Simulation summary

r²SCAN+rVV10 gives wz-AlN with Sc on 25% of all cation sites, added plane by plane to adjacent (0001) layers (relaxed lattice, Al₃₆Sc₁₂N₄₈ simulation cell) a V per cation of 22.63 Å3, a ratio of the c to the a lattice parameter of 1.606 and a u_avg (wurtzite internal parameter) of 0.3819.
r²SCAN+rVV10 gives wurtzite AlN with Nd on 25% of the cation sites (stress-free, one quasi-random Al36Nd12N48 cell) a V per cation of 24.69 Å3, a ratio of the c to the a lattice parameter of 1.587 and a u_avg (wurtzite internal parameter) of 0.3853.
r²SCAN+rVV10 gives wurtzite GaN co-doped with Mg (25% of cation sites) and Hf (25% of cation sites) (relaxed lattice parameters and positions (zero stress), one Ga₂₄Mg₁₂Hf₁₂N₄₈ SQS, no configurational averaging) a V per cation of 25.02 Å3, a ratio of the c to the a lattice parameter of 1.554 and a u_avg (wurtzite internal parameter) of 0.3891.
r²SCAN+rVV10 gives wurtzite GaN containing 16.7 at.% scandium relative to total cations (unstressed, one Ga₄₀Sc₈N₄₈ SQS, +P to −P along the lowest unconstrained path located, 48 f.u. switched) a V/N_cation at the transition state of 24.06 Å3, a c/a at the transition state of 1.616 and a calculated band gap (at the transition state) of 2.4 eV.
r²SCAN+rVV10 gives Ba-doped polar orthorhombic ZrO₂ (Pca2₁) with Ba on 3.12% of cation sites and charge-compensating vacancies on 1.56% of O sites ((111) film, biaxial strain ε = -3%, one quasi-random cation arrangement in a Zr₃₁BaO₆₃ cell) a V per cation of 32.98 Å3, an average polar anion displacement relative to the fluorite structure of 0.319 Å and a mean in-plane stress (tensile positive) of -12.5 GPa.
r²SCAN+rVV10 predicts that t-phase ZrO₂ (space group P42/nmc) with 3.12 cation% Mg and 6.25 cation% Nb (relaxed lattice parameters and positions (zero stress), one Zr₂₉Nb₂MgO₆₄ SQS, no configurational averaging) has a V per cation of 33.45 Å3.
r²SCAN+rVV10 gives layered hexagonal Ga₀.₇₅Sc₀.₂₅N alloyed with Y (8.33% of the cation sublattice), flat layers imposed (relaxed lattice parameters and positions (zero stress), one Ga₃₂Sc₁₂Y₄N₄₈ SQS, no configurational averaging) a V per cation of 24.07 Å3 and a ratio of the c to the a lattice parameter of 1.326.
r²SCAN+rVV10 predicts that wurtzite AlN in which Zn replaces 18.8% of the cations and 6.25% of the N sites are left vacant for charge compensation (zero stress, one Al₃₉Zn₉N₄₅ SQS supercell, coherent switching path through the planar layered-hexagonal structure) has a V/N_cation at the transition state of 20.30 Å3, a c/a at the transition state of 1.297 and a calculated band gap (at the transition state) of 0.8 eV.
r²SCAN+rVV10 predicts that Si-alloyed polar Pca2₁ ZrO₂ with Si on 6.25% of cation sites (ε_xx = ε_yy = -2% referred to the polar phase's (001) plane, this phase's own lowest-energy orientation, one SQS realization, Zr₃₀Si₂O₆₄) has a V per cation of 32.91 Å3 and a mean in-plane stress (tensile positive) of -7.3 GPa.
r²SCAN+rVV10 gives Ti-alloyed polar Pca2₁ Hf₀.₅Zr₀.₅O₂ with Ti on 6.25% of cation sites ((111) film, biaxial strain ε = +1%, one quasi-random cation arrangement in a Hf₁₅Zr₁₅Ti₂O₆₄ cell) a V per cation of 33.62 Å3, an average polar anion displacement relative to the fluorite structure of 0.267 Å and a mean in-plane stress (tensile positive) of 3.0 GPa.
r²SCAN+rVV10 predicts that wurtzite ZnO with Na on 8.33% of the cation sites and Ga on 8.33% of the cation sites (stress-free, one quasi-random Zn40Na4Ga4O48 cell) has a V per cation of 23.82 Å3, a ratio of the c to the a lattice parameter of 1.604 and a u_avg (wurtzite internal parameter) of 0.3821.
r²SCAN+rVV10 predicts that Ti-alloyed polar Pca2₁ HfO₂ with Ti on 6.25% of cation sites (film orientation (111), biaxial strain -1%, one Hf₃₀Ti₂O₆₄ SQS, switching path: uniform, via Pbcm, oxygen through the cation planes) has a V/N_cation at the transition state of 31.91 Å3 and a calculated band gap (at the transition state) of 3.5 eV.
r²SCAN+rVV10 gives Ca-doped polar orthorhombic HfO₂ (Pca2₁) with Ca on 3.12% of cation sites and charge-compensating vacancies on 1.56% of O sites (ε_xx = ε_yy = +2% referred to the polar phase's (111) plane, this phase's own lowest-energy orientation, one SQS realization, Hf₃₁CaO₆₃) a V per cation of 34.04 Å3 and a mean in-plane stress (tensile positive) of 6.7 GPa.
r²SCAN+rVV10 gives antipolar orthorhombic (Pbca) HfO2 with Mn on 9.38% of the cation sites and compensating vacancies on 4.69% of the O sites (stress-free, one quasi-random Hf29Mn3O61 cell) a V per cation of 32.87 Å3 and a M_tot per cell (spin only, FM start) of 15 μB.
r²SCAN+rVV10 predicts that wurtzite GaN containing 8.33 at.% lutetium relative to total cations ((0001) layer, +2% biaxial strain, one quasi-random Ga₄₄Lu₄N₄₈ structure, lowest polarization-inversion path found with no constraint on the path, 48 formula units) has a V/N_cation at the transition state of 24.29 Å3, a c/a at the transition state of 1.581 and a calculated band gap (at the transition state) of 1.9 eV.
r²SCAN+rVV10 predicts that Sr-doped polar orthorhombic ZrO₂ (Pca2₁) with Sr on 3.12% of cation sites and charge-compensating vacancies on 1.56% of O sites (0 GPa, one Zr₃₁SrO₆₃ quasirandom supercell, spatially uniform +P to −P switching, tetragonal pathway) has a V/N_cation at the transition state of 34.25 Å3 and a calculated band gap (at the transition state) of 4.2 eV.
r²SCAN+rVV10 gives the noncentrosymmetric orthorhombic Pca2₁ polymorph of ZrO₂ ((011) film, ε_xx = ε_yy = 0%) a V per cation of 33.90 Å3, an average polar anion displacement relative to the fluorite structure of 0.289 Å and a mean in-plane stress (tensile positive) of 0.0 GPa.
r²SCAN+rVV10 gives Y-doped polar orthorhombic Hf₀.₅Zr₀.₅O₂ (Pca2₁) with Y on 6.25% of cation sites and charge-compensating vacancies on 1.56% of O sites ((001) film, biaxial strain ε = +2%, one quasi-random cation arrangement in a Hf₁₅Zr₁₅Y₂O₆₃ cell) a V per cation of 34.81 Å3, an average polar anion displacement relative to the fluorite structure of 0.251 Å and a mean in-plane stress (tensile positive) of 8.0 GPa.
r²SCAN+rVV10 predicts that polar orthorhombic (Pca21) HfO2 with Ce on 12.5% of the cation sites, with the dopants clustered on neighbouring sites (stress-free, Hf28Ce4O64 cell, uniform polarization reversal with the polar and spacer layers swapping roles) (remark: another path to the same state is lower) has a V/N_cation at the transition state of 36.10 Å3 and a calculated band gap (at the transition state) of 2.4 eV.
r²SCAN+rVV10 gives wurtzite AlN co-doped with Zn (8.33% of cation sites) and Zr (8.33% of cation sites) ((0001) film, biaxial strain ε = -3%, one quasi-random cation arrangement in an Al₄₀Zn₄Zr₄N₄₈ cell) a V per cation of 20.87 Å3, a ratio of the c to the a lattice parameter of 1.666, a u_avg (wurtzite internal parameter) of 0.3752 and a mean in-plane stress (tensile positive) of -14.0 GPa.
r²SCAN+rVV10 gives cation-codoped polar orthorhombic ZrO₂ containing Y (6.25% of cation sites) and Nb (6.25% of cation sites) ((001) film with ε_xx = ε_yy = 0% in the film plane, one Zr₂₈Y₂Nb₂O₆₄ SQS supercell, homogeneous reversal, former spacer layers carrying the polarization afterwards and former polar layers acting as spacers) a V/N_cation at the transition state of 34.13 Å3 and a calculated band gap (at the transition state) of 3.7 eV.
r²SCAN+rVV10 gives Ge-alloyed polar Pca2₁ Hf₀.₅Zr₀.₅O₂ with Ge on 6.25% of cation sites (ε_xx = ε_yy = +1% referred to the polar phase's (111) plane, this phase's own lowest-energy orientation, one SQS realization, Hf₁₅Zr₁₅Ge₂O₆₄) a V per cation of 33.76 Å3 and a mean in-plane stress (tensile positive) of 2.5 GPa.
r²SCAN+rVV10 predicts that wurtzite Al0.67Sc0.33N with Y on 8.33% of the cation sites ((0001) film at -2% biaxial strain, one quasi-random Al28Sc16Y4N48 cell) has a V per cation of 23.69 Å3, a ratio of the c to the a lattice parameter of 1.579, a u_avg (wurtzite internal parameter) of 0.3886 and a mean in-plane stress (tensile positive) of -5.4 GPa.
r²SCAN+rVV10 predicts that Mg-doped polar orthorhombic ZrO₂ (Pca2₁) with Mg on 3.12% of cation sites and charge-compensating vacancies on 1.56% of O sites (ε_xx = ε_yy = 0% referred to the polar phase's (001) plane, this phase's own lowest-energy orientation, one SQS realization, Zr₃₁MgO₆₃) has a V per cation of 33.89 Å3 and a mean in-plane stress (tensile positive) of 0.0 GPa.